{"compound": "InAg₄Ba₂Ge₃", "space_group": "P4̄m2, no. 115", "system": "using the Ba₂Ag₄InSn₃ cell parameters", "method": "DFT-r2SCAN", "K0 [GPa]": 32}
{"compound": "rocksalt KCl", "space_group": "Fm3̄m, no. 225", "lab value": "bulk modulus 18.1 GPa (adiabatic)", "method": "SevenNet-0 (machine-learned potential)", "K0 [GPa]": 13}
{"compound": "Ga₂IrSc₅", "space_group": "I4/mmm, no. 139", "system": "using the Ti₅IrGa₂ cell parameters", "method": "DFT-r2SCAN", "K0 [GPa]": 191}
{"compound": "BaSrCdLaTe4", "space_group": "Imma", "system": "Imma order with 100% unlike pairs", "method": "DFT-PBEsol", "K0 [GPa]": 41}
{"compound": "Ir₇Ti", "space_group": "Fm3̄m, no. 225", "method": "GFN1-xTB (tight binding)", "K0 [GPa]": 192}
{"compound": "Cr4Mn2CAs", "space_group": "P-3m1", "method": "DFT-PBEsol", "K0 [GPa]": 213}
{"compound": "Y5HfZn6", "space_group": "Immm", "method": "PET-MAD-S 1.6 (machine-learned potential)", "K0 [GPa]": 66}
{"compound": "Hg₃Mg₂Se₅", "space_group": "I4̄m2, no. 119", "method": "DFT-PBEsol", "K0 [GPa]": 49}